Simulation summary

1. LiYbO2, (001) slab, ~7 Å thick, outermost Yb replaced by Y: PBEsol work function Φ 4.14 eV
2. Co2Ag3Cu in P3m1, (11-20) surface, 5.4 Å film: HSE06 work function Φ 4.09 eV
3. tetragonal CaMnRuSi2(100) surface in I-4m2, 4.0 Å thick layer: BEEF-vdW work function Φ 3.69 eV
4. LaPt, (110) slab, approximately 13 Å thick: PBEsol+SOC work function Φ 3.32 eV
5. tetragonal LaPtAuSi2(100) surface in P4/nmm, 8.6 Å thick layer: r²SCAN+SOC work function Φ 4.16 eV
6. monoclinic TaSn3SSe7 in Pm, 2D slab, number of layers: 1: r²SCAN+D3(BJ) work function Φ 5.38 eV
7. monoclinic Mg4CuIn(010) surface in C2/c, 12.4 Å thick layer: PBEsol work function Φ 3.80 eV
8. tetragonal Au2AgIn(100) surface in I-4m2, 10.2 Å thick layer: MGGAC work function Φ 4.48 eV
9. Ge2Si3C5, silicon-site lead (PbSi) (site 2 of 3) in a sheet, 1/12 substitution: HSE06 (remark: doubtful: this method may have relaxed the cell to another structure than the given one) work function Φ 4.58 eV
10. tetragonal Cs2TcBr4I2(101) surface in I4/mmm, 12.4 Å thick layer: rev-vdW-DF2 work function Φ 5.12 eV
11. CaCu2As2 in P-3m1, (11-20) surface, 6.0 Å film: r²SCAN+SOC work function Φ 4.20 eV
12. tetragonal Hf2CN(110) surface in P4/nmm, 9.1 Å thick layer: AM05 (remark: doubtful) work function Φ 2.68 eV
13. tetragonal TiAuAl(110) surface in I4mm, 6.2 Å thick layer: AM05 work function Φ 4.04 eV
14. hexagonal Sr2Cu3Al6(10-10) surface in P-62m, 6.7 Å thick layer: HSE06 (remark: doubtful) work function Φ 3.18 eV
15. rhombohedral Sn3Se4 in R-3m, 2D slab, number of layers: 1: HSE12s (remark: doubtful) work function Φ 5.24 eV
16. BiO2 in C2/c, (001) surface, 11.9 Å film: r²SCAN work function Φ 6.65 eV
17. hexagonal ScPd2Ga(11-20) surface in P6_3/mmc, 10.6 Å thick layer: HSE12s work function Φ 4.15 eV
18. rhombohedral La2Y3(11-20) surface in R-3m, 3.6 Å thick layer: HSE06 (remark: doubtful: the cells may differ in a second way, such as a distortion that only some of them made, so their differences needn't come from the stated change) work function Φ 2.68 eV
19. D019 Ni3In(0001) surface, 6.2 Å thick layer: HSE06 work function Φ 4.47 eV
20. tetragonal Ni2AuIn(100) surface in I-4m2, 3.8 Å thick layer: PBEsol work function Φ 4.41 eV
21. Pt4S3Se5, N substituting for Se (site 4 of 5) in a sheet, 10% N: r²SCAN (remark: doubtful) work function Φ 5.33 eV
22. tetragonal Mg4CuZn(100) surface in I422, 6.5 Å thick layer: r²SCAN work function Φ 3.45 eV
23. BaCo2N2, (101) slab, ca. 8 Å thick, in the ordered crystal's own setting, outermost Co sites occupied by Zn: PBEsol work function Φ 3.50 eV
24. hexagonal TaVB4(11-20) surface in P6/mmm, 6.1 Å thick layer: r²SCAN work function Φ 5.04 eV
25. Y2Ni3Cu in P63/mmc, (10-10) surface, 13.2 Å film: PBEsol work function Φ 3.12 eV
26. monoclinic La6NSe3S2(010) surface in C2/m, 18.4 Å thick layer: HSE06 work function Φ 2.48 eV
27. cubic Y3Fe4Ga4(001) surface in I-43m, 7.3 Å thick layer: r²SCAN (remark: doubtful) work function Φ 4.63 eV
28. Ta3Nb8 in C2/m, (001) surface, 18.6 Å film: SOGGA work function Φ 3.81 eV
29. Fe3Pt2Pd, (101) film, about 10 Å thick ({301} on the underlying tetragonal axes), with Co for the outermost Pt: r²SCAN work function Φ 4.31 eV
30. MgLaNiAl in Cmc21, (110) surface, 4.0 Å film: r²SCAN work function Φ 3.41 eV
31. rhombohedral W3Te4(10-11) surface in R-3, 14.1 Å thick layer: r²SCAN+rVV10 work function Φ 5.03 eV
32. TaNbGe4 in C2/m, (100) surface, 8.5 Å film: PBEsol work function Φ 4.22 eV